Simulation summary

1. CaIrAl5 in P4/mmm: r2SCAN principal component of the electric field gradient at the calcium site 0.04 ×10²¹ V/m²
2. rhombohedral NaAcTe2 in No. 166: r2SCAN + spin-orbit coupling ΔSO 0.88 eV, spin-splitting energy ΔE (VB) 0.00 meV, valence-band spin-splitting coefficient α 0.00 eV Å, CB spin splitting 0.00 meV, conduction-band spin-splitting coefficient α 0.00 eV Å
3. tetragonal LaNiIrSnP in No. 129: r2SCAN bare Drude plasma energy 3.24 eV, lowest principal unscreened plasma frequency 2.41 eV, lowest plasmon frequency 16.13 eV, percentage of solar radiation absorbed by an opaque slab 48 %, T_lum (film thickness 10 nm) 30 %, energy width ΔE of the hyperbolic window 0.00 eV
4. hexagonal MnRuAs in No. 189: r2SCAN lightness in the CIE L*a*b* color space 76, a* 1, color parameter b* -4, metric chroma C*ab 4
5. CaFe2Si2 in I4/mmm: r2SCAN average volume of calcium atoms by Bader partitioning 12.5 Å³, average volume of iron atoms by Bader partitioning 14.0 Å³, average volume of silicon atoms by Bader partitioning 19.3 Å³
6. monoclinic MnFe3Te4 in No. 8: r2SCAN out-of-plane (⊥ ab) electron effective mass m* 1.2 m0, electron effective mass along [010] 4.2 m0, electron effective mass along a 17 m0
7. triclinic C16H15N3O2 in No. 2: r2SCAN+rVV10 N 2p orbital occupancy per atom 3.4, centroid of the occupied N 2p PDOS (E_VBM = 0) -6.00 eV
8. Mg2Ga5 in I4/mmm: r2SCAN wavelength of the dip in reflectivity 720 nm, reflectance at the dip 61 %
9. tetragonal ZnFeSnO4 in No. 91: HSE06 magnitude of the largest Fe magnetic moment within atomic spheres 3.35 μB
10. orthorhombic Mg8PdSn2 in No. 71: r2SCAN principal component of the electric field gradient at the palladium site 2.96 ×10²¹ V/m², Pd quadrupolar asymmetry parameter ηQ 0.56, modulus of the palladium nuclear quadrupole coupling e²Qq/h 47.2 MHz, highest Pd NQR frequency 13.4 MHz, principal component of the electric field gradient at the tin site 1.75 ×10²¹ V/m², Sn quadrupolar asymmetry parameter ηQ 0.88
11. hexagonal Pb3Cd3(BO3)4 in No. 176: r2SCAN shifted to the HSE06 gap ordinary-ray index of refraction at a wavelength of 589 nm 1.99, real part of the refractive index for E ∥ c at 589 nm 1.98
12. rhombohedral K2MgZn3F12 in No. 166: r2SCAN shortest Zn–F distance 1.91 Å, shortest Mg–F distance 1.97 Å, shortest K–F distance 2.80 Å
13. cubic ScPdAgIn in No. 216: r2SCAN Sc 3d contribution to N(EF) in states per eV per Sc atom 0.97, Pd 4d contribution to N(EF) in states per eV per Pd atom 0.24, Ag 4d contribution to N(EF) in states per eV per Ag atom 0.079, In 5s contribution to N(EF) in states per eV per In atom 0.032, In 5p contribution to N(EF) in states per eV per In atom 0.53
14. rhombohedral Sr2CaPd8Pt in No. 166: r2SCAN DOS(EF) (with SOC) 0.73 per eV per atom
15. monoclinic HgAu2Se2 in No. 12: r2SCAN+rVV10 theoretical spin-orbit-corrected direct band-gap energy 1.51 eV
16. rhombohedral Hf3TaAl8 in No. 160: r2SCAN minimum Al–Al interatomic distance 2.59 Å, shortest Hf–Al distance 3.02 Å, shortest Ta–Al distance 3.04 Å
17. monoclinic Rh2Pd2Pt3 in No. 12: r2SCAN (remark: metallic, and in good metals electrons carry most of the heat) bulk modulus divided by modulus of rigidity 2.54, longitudinal acoustic velocity 4.60 km/s, transverse elastic wave velocity vt 2.34 km/s, vm 2.62 km/s, TD 317 K, κ_min 0.86 W/(m K)
18. monoclinic BaMnCl5 in No. 9: r2SCAN+U+rVV10 effective mass of electrons 4.60 m0
19. triclinic Bi3B6O14 in No. 1: r2SCAN absolute difference between majority- and minority-spin VBM energies 0.01 eV, conduction band edge splitting ΔEc between spin channels 3.62 eV
20. orthorhombic La2Ag3Al in No. 69: r2SCAN C_abs/V of a small sphere in water (400–700 nm) 30 μm²/μm³, C_abs/V of a small sphere in water (700–1350 nm) 5.4 μm²/μm³
21. triclinic C30H40N2O2S4 in No. 2: r2SCAN+rVV10 E_hull 129 meV/atom, E_coh per atom 4.64 eV/atom, ρ 1.41 g/cc
22. tetragonal ordered Ba0.5Ca0.5 in No. 129: r2SCAN D(EF) 0.73 per eV per atom
23. monoclinic IrSiSe in No. 14: HSE06 theoretical minimum direct band gap 1.75 eV, theoretical band-gap energy (incl. SOC) 1.59 eV, theoretical spin-orbit-corrected direct band-gap energy 1.73 eV
24. trigonal CsNaMnCl6 in No. 149: r2SCAN+U+rVV10 principal component of the electric field gradient at the cesium site -6.08 ×10²¹ V/m², Cs quadrupolar asymmetry parameter ηQ 0.00, modulus of the cesium nuclear quadrupole coupling e²Qq/h 0.504 MHz, highest Cs NQR frequency 0.108 MHz, principal component of the electric field gradient at the sodium site 0.52 ×10²¹ V/m², Na quadrupolar asymmetry parameter ηQ 0.00
25. monoclinic ordered Ba0.125Sr0.75Ca0.125 in No. 12: r2SCAN C44 2.8 GPa, C55 7.8 GPa, C66 10.7 GPa, C15 2.6 GPa, C25 -2.0 GPa, C35 -1.4 GPa
26. BaZn3(BO3)2F2 in P-3: r2SCAN average volume of barium atoms by Bader partitioning 23.1 Å³, average volume of zinc atoms by Bader partitioning 9.5 Å³, average volume of boron atoms by Bader partitioning 1.5 Å³, average volume of oxygen atoms by Bader partitioning 13.0 Å³, average volume of fluorine atoms by Bader partitioning 13.6 Å³
27. monoclinic NaTlFeBr5 in No. 15: r2SCAN+U+rVV10 principal component of the electric field gradient at the iron site -1.60 ×10²¹ V/m², Fe quadrupolar asymmetry parameter ηQ 0.74
28. tetragonal LaNi9Ge2 in No. 141: r2SCAN lightness in the CIE L*a*b* color space 84, a* -1, color parameter b* 5, metric chroma C*ab 5
29. tetragonal YRe4B4 in No. 137: r2SCAN lightness in the CIE L*a*b* color space 80, a* -1, color parameter b* 5, metric chroma C*ab 5
30. orthorhombic YMg2Sn3 in No. 65: r2SCAN theoretical band-gap energy (incl. SOC) 0.00 eV
31. KLuNiO3 in Cmcm: r2SCAN+U net spin moment 0.00 μB per atom
32. tetragonal Sc3Ru2Zn in No. 123: r2SCAN reflectivity for light of wavelength 450 nm 43 %, reflectivity for light of wavelength 550 nm 45 %, reflectivity for light of wavelength 633 nm 46 %, reflectivity for light of wavelength 650 nm 46 %